H$_2$O$_2$(ad) → OOH(ad) + H(ad) on EtCp/Rh(111) (EtCp precoverage 1.9 × 10¹⁴ cm⁻²) (simulation cell of 1.57 nm² in the surface plane) was studied in RPBE//rev-vdW-DF2 (remark: a reactant or product has no intact minimum), where its reaction barrier measured from the adsorbed reactant equals 0.72 eV.